First-principles data

| compound | space group | case | method | remark | result |
|---|---|---|---|---|---|
| monoclinic LaNbS4 | P2/c, no. 13 | - | DFT-HSE06 | - | computed band gap 1.69 eV |
| orthorhombic Nb5Zn | Cmmm, no. 65 | - | DFT-PBEsol | - | volume 16.9 Å³/atom |
| WP2 | C2/m | +5.4% shear strain between [100] and [010] | DFT-r2SCAN | - | density of states within about 0.2 eV of the Fermi level 0.265 states/eV per atom; Drude plasma energy (mean over directions) 2.825 eV; resistivity times mean free path, ρλ (mean over directions) 28.29 10⁻¹⁶ Ω m²; energy relative to the unstrained cell 16.33 meV/atom; shear stress 6.609 GPa |
| Sr2Sn4Sb3As | Cm | - | DFT-r2SCAN | - | mean distance from Sb to its 6 nearest neighbours 3.155 Å; mean distance from As to its 6 nearest neighbours 3.021 Å |
| tetragonal AgFe2Ni3 | P4/mmm, no. 123 | - | vdW-DF-cx | - | magnetic moment 1.14 μB/atom |
| orthorhombic AgO2Pd | Pmmm, no. 47 | +2% biaxial strain in the (001) plane | BEEF-vdW | - | density of states within about 0.2 eV of the Fermi level 0.458 states/eV per atom; mean Fermi velocity 3.081 10⁵ m/s; energy relative to the unstrained cell 4.364 meV/atom; mean in-plane stress, positive in tension 2.620 GPa |
| tetragonal Hf3MoRu2 | P4/mmm, no. 123 | - | MACE-MPA-0 (machine-learned potential) | without LO-TO splitting | highest zone-center phonon 210 cm-1 |
| ZnYAl4 | P-3m1 | - | DFT-PBEsol | - | formation energy -0.16 eV/atom |
| monoclinic GeSi5Ta2W | C2, no. 5 | - | DFT-r2SCAN | - | density of states within about 0.2 eV of the Fermi level 0.223 states/eV per atom |
| rhombohedral HfN2Zn | R-3m, no. 166 | - | DFT-PBEsol | - | volume 13.6 Å³/atom |
| monoclinic AgCu2FrSe2 | C2/m, no. 12 | - | DFT-PBEsol | - | bulk modulus 17 GPa |
| monoclinic Cd2HgTe4Zn | Pm, no. 6 | - | mBJ | - | computed band gap 1.25 eV |